DFT results

r²SCAN with spin–orbit coupling gives mobile holes (h⁺) in CsSbS$_2$ (P2$_1$/c) a thermopower at 900 K for a doping level of 1e+18 cm⁻³ of 793 uV/K, a thermopower at 900 K for a doping level of 1e+19 cm⁻³ of 594 uV/K, a thermopower at 900 K for a doping level of 1e+20 cm⁻³ of 396 uV/K and a thermopower at 900 K for a doping level of 1e+21 cm⁻³ of 195 uV/K.
r²SCAN with spin–orbit coupling gives mobile holes (h⁺) in SnCdSbP (I2$_1$2$_1$2$_1$) (remark: The undoped crystal's own electrons and holes change the coefficient by 10 μV/K or more up to 10¹⁸ per cm³ at 300 K, up to 10¹⁹ at 600 K and up to 10²⁰ at 900 K, and the second set's often at heavier doping and lower temperature too. Those values, of which some even have their sign reversed, hang on the gap, and on giving electrons and holes the same relaxation time. r2SCAN usually makes a gap too narrow. HSE06 gives these bands a gap of 0.28 eV) a thermopower at 900 K for a doping level of 1e+18 cm⁻³ of -61 uV/K, a thermopower at 900 K for a doping level of 1e+19 cm⁻³ of 50 uV/K, a thermopower at 900 K for a doping level of 1e+20 cm⁻³ of 211 uV/K and a thermopower at 900 K for a doping level of 1e+21 cm⁻³ of 105 uV/K.
r²SCAN with spin–orbit coupling predicts that mobile holes (h⁺) in Ca$_3$RhC$_3$N$_3$ (P6$_3$/m) (remark: The undoped crystal's own electrons and holes change the coefficient by 10 μV/K or more up to 10¹⁸ per cm³ at 600 K and up to 10¹⁹ at 900 K, and the second set's often at heavier doping and lower temperature too. Those values, of which some even have their sign reversed, hang on the gap, and on giving electrons and holes the same relaxation time. r2SCAN usually makes a gap too narrow. HSE06 gives these bands a gap of 1.29 eV) has a thermopower at 900 K for a doping level of 1e+18 cm⁻³ of -309 uV/K, a thermopower at 900 K for a doping level of 1e+19 cm⁻³ of 241 uV/K, a thermopower at 900 K for a doping level of 1e+20 cm⁻³ of 415 uV/K and a thermopower at 900 K for a doping level of 1e+21 cm⁻³ of 218 uV/K.
r²SCAN with spin–orbit coupling predicts that mobile holes (h⁺) in Hf$_2$ON$_2$ (I4/mmm) has a thermopower at 900 K for a doping level of 1e+18 cm⁻³ of 777 uV/K, a thermopower at 900 K for a doping level of 1e+19 cm⁻³ of 578 uV/K, a thermopower at 900 K for a doping level of 1e+20 cm⁻³ of 380 uV/K and a thermopower at 900 K for a doping level of 1e+21 cm⁻³ of 183 uV/K.
r²SCAN with spin–orbit coupling predicts that mobile holes (h⁺) in AlGaO$_3$ (R32) has a thermopower at 900 K for a doping level of 1e+18 cm⁻³ of 876 uV/K, a thermopower at 900 K for a doping level of 1e+19 cm⁻³ of 678 uV/K, a thermopower at 900 K for a doping level of 1e+20 cm⁻³ of 480 uV/K and a thermopower at 900 K for a doping level of 1e+21 cm⁻³ of 283 uV/K.
r²SCAN with spin–orbit coupling gives conduction-band electrons in CaSr$_3$S$_4$ (Cmmm) a thermopower at 900 K for a doping level of 1e+18 cm⁻³ of -643 uV/K, a thermopower at 900 K for a doping level of 1e+19 cm⁻³ of -445 uV/K, a thermopower at 900 K for a doping level of 1e+20 cm⁻³ of -252 uV/K and a thermopower at 900 K for a doping level of 1e+21 cm⁻³ of -95 uV/K.
HSE06 with spin–orbit coupling gives mobile holes (h⁺) in SrBa$_2$S$_3$ (Immm) a thermopower at 900 K for a doping level of 1e+18 cm⁻³ of 792 uV/K, a thermopower at 900 K for a doping level of 1e+19 cm⁻³ of 594 uV/K, a thermopower at 900 K for a doping level of 1e+20 cm⁻³ of 398 uV/K and a thermopower at 900 K for a doping level of 1e+21 cm⁻³ of 216 uV/K.
HSE06 with spin–orbit coupling gives mobile holes (h⁺) in Ti$_2$HfMg$_3$N$_6$ (C2/m) a thermopower at 900 K for a doping level of 1e+18 cm⁻³ of 690 uV/K, a thermopower at 900 K for a doping level of 1e+19 cm⁻³ of 493 uV/K, a thermopower at 900 K for a doping level of 1e+20 cm⁻³ of 302 uV/K and a thermopower at 900 K for a doping level of 1e+21 cm⁻³ of 149 uV/K.
r²SCAN with spin–orbit coupling predicts that mobile holes (h⁺) in HoNaSe$_2$ (R$\bar{3}$m) has a thermopower at 900 K for a doping level of 1e+18 cm⁻³ of 664 uV/K, a thermopower at 900 K for a doping level of 1e+19 cm⁻³ of 467 uV/K, a thermopower at 900 K for a doping level of 1e+20 cm⁻³ of 278 uV/K and a thermopower at 900 K for a doping level of 1e+21 cm⁻³ of 121 uV/K.
r²SCAN with spin–orbit coupling predicts that electrons in BeGeP2 (I-42d) (remark: The undoped crystal's own electrons and holes change the coefficient by 10 μV/K or more up to 10¹⁸ per cm³ at 900 K, and the second set's often at heavier doping and lower temperature too. Those values hang on the gap, and on giving electrons and holes the same relaxation time. r2SCAN usually makes a gap too narrow. HSE06 gives these bands a gap of 1.58 eV) has a thermopower at 900 K for a doping level of 1e+18 cm⁻³ of -602 uV/K, a thermopower at 900 K for a doping level of 1e+19 cm⁻³ of -419 uV/K, a thermopower at 900 K for a doping level of 1e+20 cm⁻³ of -235 uV/K and a thermopower at 900 K for a doping level of 1e+21 cm⁻³ of -110 uV/K.
HSE06 with spin–orbit coupling predicts that conduction-band electrons in OsSbTe (P2$_1$/c) has a thermopower at 900 K for a doping level of 1e+18 cm⁻³ of -731 uV/K, a thermopower at 900 K for a doping level of 1e+19 cm⁻³ of -550 uV/K, a thermopower at 900 K for a doping level of 1e+20 cm⁻³ of -356 uV/K and a thermopower at 900 K for a doping level of 1e+21 cm⁻³ of -182 uV/K.
r²SCAN with spin–orbit coupling predicts that mobile holes (h⁺) in PdNdKO$_3$ (C2/m) (remark: The undoped crystal's own electrons and holes change the coefficient by 10 μV/K or more up to 10¹⁸ per cm³ at 600 K and up to 10²⁰ at 900 K, and the second set's often at heavier doping and lower temperature too. Those values, of which some even have their sign reversed, hang on the gap, and on giving electrons and holes the same relaxation time. r2SCAN usually makes a gap too narrow. In the DFT code and without spin-orbit coupling, HSE06 gives these bands a gap of 2.35 eV) has a thermopower at 900 K for a doping level of 1e+18 cm⁻³ of -360 uV/K, a thermopower at 900 K for a doping level of 1e+19 cm⁻³ of 77 uV/K, a thermopower at 900 K for a doping level of 1e+20 cm⁻³ of 414 uV/K and a thermopower at 900 K for a doping level of 1e+21 cm⁻³ of 224 uV/K.
r²SCAN with spin–orbit coupling predicts that mobile holes (h⁺) in ZnCa$_3$O$_4$ (Pmn2$_1$) has a thermopower at 900 K for a doping level of 1e+18 cm⁻³ of 803 uV/K, a thermopower at 900 K for a doping level of 1e+19 cm⁻³ of 604 uV/K, a thermopower at 900 K for a doping level of 1e+20 cm⁻³ of 406 uV/K and a thermopower at 900 K for a doping level of 1e+21 cm⁻³ of 202 uV/K.
HSE06 with spin–orbit coupling gives conduction-band electrons in La$_2$Si$_2$O$_7$ (P2$_1$/c) a thermopower at 900 K for a doping level of 1e+18 cm⁻³ of -574 uV/K, a thermopower at 900 K for a doping level of 1e+19 cm⁻³ of -377 uV/K, a thermopower at 900 K for a doping level of 1e+20 cm⁻³ of -192 uV/K and a thermopower at 900 K for a doping level of 1e+21 cm⁻³ of -87 uV/K.
HSE06 with spin–orbit coupling gives conduction-band electrons in AlN (R3m) a thermopower at 900 K for a doping level of 1e+18 cm⁻³ of -631 uV/K, a thermopower at 900 K for a doping level of 1e+19 cm⁻³ of -433 uV/K, a thermopower at 900 K for a doping level of 1e+20 cm⁻³ of -240 uV/K and a thermopower at 900 K for a doping level of 1e+21 cm⁻³ of -81 uV/K.
r²SCAN with spin–orbit coupling gives electrons in Sc3PbB (Pm-3m) (remark: The undoped crystal's own electrons and holes change the coefficient by 10 μV/K or more up to 10²¹ per cm³ at 300 K, up to 10²¹ at 600 K and up to 10²¹ at 900 K, and the second set's often at heavier doping and lower temperature too. Those values, of which some even have their sign reversed, hang on the overlap, and on giving electrons and holes the same relaxation time. r2SCAN can close a real gap. HSE06 gives these bands no gap) a thermopower at 900 K for a doping level of 1e+18 cm⁻³ of 36 uV/K, a thermopower at 900 K for a doping level of 1e+19 cm⁻³ of 36 uV/K, a thermopower at 900 K for a doping level of 1e+20 cm⁻³ of 32 uV/K and a thermopower at 900 K for a doping level of 1e+21 cm⁻³ of -19 uV/K.
r²SCAN with spin–orbit coupling predicts that mobile holes (h⁺) in CdHgS$_2$ (P3m1) (remark: The undoped crystal's own electrons and holes change the coefficient by 10 μV/K or more up to 10¹⁸ per cm³ at 600 K and up to 10¹⁹ at 900 K, and the second set's often at heavier doping and lower temperature too. Those values, of which some even have their sign reversed, hang on the gap, and on giving electrons and holes the same relaxation time. r2SCAN usually makes a gap too narrow. HSE06 gives these bands a gap of 1.17 eV) has a thermopower at 900 K for a doping level of 1e+18 cm⁻³ of -139 uV/K, a thermopower at 900 K for a doping level of 1e+19 cm⁻³ of 449 uV/K, a thermopower at 900 K for a doping level of 1e+20 cm⁻³ of 320 uV/K and a thermopower at 900 K for a doping level of 1e+21 cm⁻³ of 148 uV/K.
HSE06 with spin–orbit coupling predicts that electrons in K2PdP2 (Cmcm) has a thermopower at 900 K for a doping level of 1e+18 cm⁻³ of -816 uV/K, a thermopower at 900 K for a doping level of 1e+19 cm⁻³ of -618 uV/K, a thermopower at 900 K for a doping level of 1e+20 cm⁻³ of -420 uV/K and a thermopower at 900 K for a doping level of 1e+21 cm⁻³ of -222 uV/K.
HSE06 with spin–orbit coupling predicts that holes in ZrP2O7 (Pnnm) has a thermopower at 900 K for a doping level of 1e+18 cm⁻³ of 789 uV/K, a thermopower at 900 K for a doping level of 1e+19 cm⁻³ of 591 uV/K, a thermopower at 900 K for a doping level of 1e+20 cm⁻³ of 393 uV/K and a thermopower at 900 K for a doping level of 1e+21 cm⁻³ of 200 uV/K.
r²SCAN with spin–orbit coupling gives mobile holes (h⁺) in NbO$_2$ (C2/m) (remark: The undoped crystal's own electrons and holes change the coefficient by 10 μV/K or more up to 10²¹ per cm³ at 300 K, up to 10²¹ at 600 K and up to 10²¹ at 900 K, and the second set's often at heavier doping and lower temperature too. Those values, of which some even have their sign reversed, hang on the overlap, and on giving electrons and holes the same relaxation time. r2SCAN can close a real gap. HSE06 gives these bands a gap of 0.33 eV) a thermopower at 900 K for a doping level of 1e+18 cm⁻³ of -45 uV/K, a thermopower at 900 K for a doping level of 1e+19 cm⁻³ of -45 uV/K, a thermopower at 900 K for a doping level of 1e+20 cm⁻³ of -41 uV/K and a thermopower at 900 K for a doping level of 1e+21 cm⁻³ of 0 uV/K.
r²SCAN with spin–orbit coupling predicts that mobile holes (h⁺) in Cd$_4$Te$_3$S (Pmm2) (remark: The undoped crystal's own electrons and holes change the coefficient by 10 μV/K or more up to 10¹⁸ per cm³ at 900 K, and the second set's often at heavier doping and lower temperature too. Those values hang on the gap, and on giving electrons and holes the same relaxation time. r2SCAN usually makes a gap too narrow. HSE06 gives these bands a gap of 1.15 eV) has a thermopower at 900 K for a doping level of 1e+18 cm⁻³ of 516 uV/K, a thermopower at 900 K for a doping level of 1e+19 cm⁻³ of 420 uV/K, a thermopower at 900 K for a doping level of 1e+20 cm⁻³ of 233 uV/K and a thermopower at 900 K for a doping level of 1e+21 cm⁻³ of 83 uV/K.
HSE06 with spin–orbit coupling gives conduction-band electrons in TaCuO$_3$ (C2/m) a thermopower at 900 K for a doping level of 1e+18 cm⁻³ of -780 uV/K, a thermopower at 900 K for a doping level of 1e+19 cm⁻³ of -581 uV/K, a thermopower at 900 K for a doping level of 1e+20 cm⁻³ of -382 uV/K and a thermopower at 900 K for a doping level of 1e+21 cm⁻³ of -176 uV/K.
r²SCAN with spin–orbit coupling predicts that mobile holes (h⁺) in GaGeS (R$\bar{3}$m) (remark: The undoped crystal's own electrons and holes change the coefficient by 10 μV/K or more up to 10¹⁸ per cm³ at 600 K and up to 10¹⁹ at 900 K, and the second set's often at heavier doping and lower temperature too. Those values, of which some even have their sign reversed, hang on the gap, and on giving electrons and holes the same relaxation time. r2SCAN usually makes a gap too narrow. HSE06 gives these bands a gap of 0.67 eV) has a thermopower at 900 K for a doping level of 1e+18 cm⁻³ of -10 uV/K, a thermopower at 900 K for a doping level of 1e+19 cm⁻³ of 239 uV/K and a thermopower at 900 K for a doping level of 1e+20 cm⁻³ of 182 uV/K.
HSE06 with spin–orbit coupling predicts that conduction-band electrons in SnHgCu$_2$SeS$_3$ (Cm) has a thermopower at 900 K for a doping level of 1e+18 cm⁻³ of -291 uV/K, a thermopower at 900 K for a doping level of 1e+19 cm⁻³ of -185 uV/K and a thermopower at 900 K for a doping level of 1e+20 cm⁻³ of -79 uV/K.